Within r2SCAN+U, Ca₃Cu₈O₁₁ in P2/m is found to have a net spin moment of 0.00 μ_B/atom.
Ag₃B₂ in P2₁/c was studied in r2SCAN meta-GGA, where its net spin moment equals 0.00 μ_B/atom.
AlWO₅ in C222₁ was studied in HSE06+D3, where its net spin moment equals 0.00 μ_B/atom.
Within r2SCAN+rVV10, nevskite (bismuth monoselenide) is found to have a net spin moment of 0.00 μ_B/atom.